TiFe2Al (space group P4/mmm), -0.75% biaxial strain in the (100) plane by vdW-DF2 → magnetic moment per atom 0.07 μ_B/atom [experiment: unstrained TiFe2Al (phase not stated): saturation moment per atom 0.0275 μB (4.2 K)]
FeCoPt5 (space group R3m) by PBEsol → magnetic moment per atom 0.89 μ_B/atom
LaMg2Eu (space group Fm-3m, cubic) by r2SCAN → magnetic moment per atom 1.91 μ_B/atom
SnGaIr2Fe4 (space group P-4m2, tetragonal) by WC → magnetic moment per atom 1.28 μ_B/atom